First-principles data

DFT (r2SCAN) predicts that SmCuIn2 (space group I4/mmm) (remark: 4f moments left out) has a total magnetic moment per atom of 0.00 μ_B/atom.